DFT results

compound	symmetry	case	functional	remark	result
Al2Ag2TeSe3	No. 5	-	r²SCAN+rVV10 and r²SCAN	signs depend on the cell's orientation	piezoelectric strain constant d14 2.1 pC/N; piezoelectric strain constant d16 7.5 pC/N; piezoelectric strain constant d21 6.7 pC/N; piezoelectric strain constant d22 0.6 pC/N; piezoelectric strain constant d23 -6.3 pC/N; piezoelectric strain constant d25 -5.0 pC/N
AlGeP	No. 156	-	r2SCAN meta-GGA	signs depend on the cell's orientation	piezoelectric stress coefficient e15 -0.05 C/m2; piezoelectric stress coefficient e22 -0.03 C/m2; piezoelectric stress coefficient e31 -0.01 C/m2; piezoelectric stress coefficient e33 0.10 C/m2
Ba2AgB2O6	No. 12	-	r2SCAN meta-GGA	-	magnetization M 0.00 μB per atom
ThGeO4 (thorium germanate)	No. 141	-	r2SCAN meta-GGA	-	heat of formation -3.02 eV atom⁻¹
Cs3SbO3	No. 198	-	r²SCAN+rVV10	-	vibrational free energy at 50 K 34 meV atom⁻¹; vibrational free energy at 100 K 28 meV atom⁻¹; vibrational free energy at 200 K 2 meV atom⁻¹; vibrational free energy at 298 K -33 meV atom⁻¹; vibrational free energy at 600 K -183 meV atom⁻¹; vibrational free energy at 1000 K -440 meV atom⁻¹
WMoTe3Se	P3m1	at 600 K	r²SCAN+rVV10	-	3rd-order/2nd-order force ratio in percent for thermal displacements with classical statistics 19; percentage contribution of four-phonon processes to the scattering of heat-carrying phonons 5; off-diagonal contribution to lattice thermal conductivity in percent 1
FeCaBaN2	No. 12	at 600 K	r2SCAN meta-GGA	-	3rd-order/2nd-order force ratio in percent for thermal displacements with classical statistics 27; percentage contribution of four-phonon processes to the scattering of heat-carrying phonons 9; off-diagonal contribution to lattice thermal conductivity in percent 6
NiHfSi	No. 62	-	r2SCAN meta-GGA	without LO-TO splitting	top zone-centre optical mode 405 1/cm
BeCN2	No. 122	hole-type charge carriers	r²SCAN+SOC	-	thermopower S with 1e+18 carriers/cm³ at 600 K 774 μV/K; thermopower S with 1e+19 carriers/cm³ at 600 K 576 μV/K; thermopower S with 1e+20 carriers/cm³ at 600 K 378 μV/K; thermopower S with 1e+21 carriers/cm³ at 600 K 187 μV/K
Al2BaSi2	No. 139	-	r²SCAN+SOC	The undoped crystal's own electrons and holes change the coefficient by 10 μV/K or more up to 10²¹ per cm³ at 300 K, up to 10²¹ at 600 K and up to 10²¹ at 900 K, and the second set's often at heavier doping and lower temperature too. Those values hang on the overlap, and on giving electrons and holes the same relaxation time. r2SCAN can close a real gap. HSE06 gives these bands no gap	ni(300 K) 1.1e+21 cm^-3; ni(600 K) 1.1e+21 cm^-3; ni(900 K) 1.1e+21 cm^-3
Ca2Si5N8	Cc	holes	HSE06+SOC	-	thermopower S with 1e+18 carriers/cm³ at 300 K 693 μV/K; thermopower S with 1e+19 carriers/cm³ at 300 K 495 μV/K; thermopower S with 1e+20 carriers/cm³ at 300 K 297 μV/K; thermopower S with 1e+21 carriers/cm³ at 300 K 108 μV/K
Ba3Y2Cu2PtO10	C2/m	-	r2SCAN meta-GGA	-	average vibrational frequency of the barium atoms 104 1/cm; average vibrational frequency of the yttrium atoms 193 1/cm; average vibrational frequency of the copper atoms 211 1/cm; average vibrational frequency of the platinum atoms 198 1/cm; average vibrational frequency of the oxygen atoms 388 1/cm
SnZn2GeAs4	No. 82	-	r2SCAN meta-GGA	-	averaged Zn self-IFC 101 N/m; averaged Sn self-IFC 173 N/m; averaged Ge self-IFC 178 N/m; averaged As self-IFC 161 N/m
Sc4GeTe3	No. 65	-	PBEsol+SOC	-	phonon energy at 50% accumulation of the 77 K electrical resistivity 12 meV
Zn7MgO8	No. 156	-	r2SCAN meta-GGA	-	average linear coefficient of thermal expansion (CTE) at 200 K 2.2 ×10⁻⁶ K⁻¹; average linear coefficient of thermal expansion (CTE) at 300 K 4.0 ×10⁻⁶ K⁻¹; average linear coefficient of thermal expansion (CTE) at 400 K 4.9 ×10⁻⁶ K⁻¹; average linear coefficient of thermal expansion (CTE) at 500 K 5.4 ×10⁻⁶ K⁻¹; average linear coefficient of thermal expansion (CTE) at 700 K 5.9 ×10⁻⁶ K⁻¹; average linear coefficient of thermal expansion (CTE) at 1000 K 6.2 ×10⁻⁶ K⁻¹
PdCaBa3O6	No. 167	conduction-band electrons	HSE06+SOC	The electrons are so heavy that they may hop rather than move in bands, which the calculation assumes	thermopower S with 1e+18 carriers/cm³ at 900 K -834 μV/K; thermopower S with 1e+19 carriers/cm³ at 900 K -635 μV/K; thermopower S with 1e+20 carriers/cm³ at 900 K -436 μV/K; thermopower S with 1e+21 carriers/cm³ at 900 K -236 μV/K
MgAgSb (magnesium silver antimonide)	No. 120	-	r2SCAN meta-GGA	signs depend on the cell's orientation	piezoelectric stress coefficient e15 0.22 C/m2; piezoelectric stress coefficient e31 0.23 C/m2
wurtzite ZnS	P63mc	electrons	PBEsol on HSE06 bands	-	high-energy cut-off of the phonon spectrum 43 meV
low-temperature phase manganese bismuth	No. 194	-	DFT (PBEsol)	-	current-weighted electron mean free path at 300 K 10 nm; current spin polarization (majority spin positive) 58 %
α-lithium orthoborate	-	at 300 K	r2SCAN meta-GGA	-	lattice thermal conductivity κL 7.4 W m-1 K-1; isotopically pure lattice thermal conductivity 7.5 W m-1 K-1; lattice contribution to the thermal conductivity with 100 nm grains 5.4 W m-1 K-1; thermal diffusivity of the lattice 2.4 mm²/s; CV per unit volume 3.06 MJ/(m³ K); heat-capacity-weighted anharmonic phonon linewidth as a percentage of frequency 2.6
kesterite copper magnesium tin selenide	-	-	HSE06+SOC	-	thermoelectric power of the undoped crystal at 600 K -534 μV/K; thermoelectric power of the undoped crystal at 900 K -336 μV/K
Sr2MnAlO5	Ima2	at 300 K	r²SCAN+U	-	κL along a 2.0 W m-1 K-1; LTC along the b-axis 3.2 W m-1 K-1; κph ∥ c 4.1 W m-1 K-1
CaCu5-type Cu5La	No. 191	-	r2SCAN meta-GGA	-	percent change in lattice parameter a per 1% change in volume 0.37; axial strain εc (%) at a volume strain of 1% 0.25
beta-indium monoselenide	-	at 600 K	r²SCAN+rVV10	-	lattice thermal conductivity κL 3.6 W m-1 K-1; isotopically pure lattice thermal conductivity 3.6 W m-1 K-1; lattice contribution to the thermal conductivity with 100 nm grains 2.3 W m-1 K-1; thermal diffusivity of the lattice 2.6 mm²/s; CV per unit volume 1.39 MJ/(m³ K); heat-capacity-weighted anharmonic phonon linewidth as a percentage of frequency 2.3
La2SrO4	No. 227	at 300 K	r2SCAN meta-GGA	-	3rd-order/2nd-order force ratio in percent for thermal displacements with classical statistics 17; percentage contribution of four-phonon processes to the scattering of heat-carrying phonons 5; off-diagonal contribution to lattice thermal conductivity in percent 4
PdMn2O6	No. 12	-	r²SCAN+U+rVV10	-	energy above the ground-state hull 75 meV atom⁻¹; ρ_calc 5.34 g/cm^3
AlGaMgO4	No. 91	-	r2SCAN meta-GGA	signs depend on the cell's orientation	Pockels coefficient r41 0.03 pm/V
USr2Cs3Se6	No. 12	at 300 K	r²SCAN+rVV10	-	κL along a 1.5 W m-1 K-1; LTC along the b-axis 1.3 W m-1 K-1; κph ∥ c 1.2 W m-1 K-1
mackinawite (ferrous sulfide)	-	at 600 K	r²SCAN+rVV10	-	median group velocity of heat-carrying phonons along the direction of lowest thermal conductivity 1.4 km s⁻¹; median τph (heat carriers, lowest-κ direction) 20 ps
Na2GeTeO6	No. 163	conduction-band electrons	r²SCAN+SOC	-	thermopower S with 1e+18 carriers/cm³ at 600 K -490 μV/K; thermopower S with 1e+19 carriers/cm³ at 600 K -295 μV/K; thermopower S with 1e+20 carriers/cm³ at 600 K -125 μV/K
Ti4NbC4	I4/m	-	r2SCAN meta-GGA	-	a-axis resistivity at 300 K 28 μΩ-cm; resistivity ρc at T = 300 K 45 μΩ-cm
orthorhombic Ni2BaP4	-	hole-type charge carriers	HSE06+SOC	-	maximum PF/τ at 300 K 1.1 ×10¹⁰ W/(m K² s); maximum PF/τ at 600 K 4.2 ×10¹⁰ W/(m K² s); maximum PF/τ at 900 K 8.9 ×10¹⁰ W/(m K² s)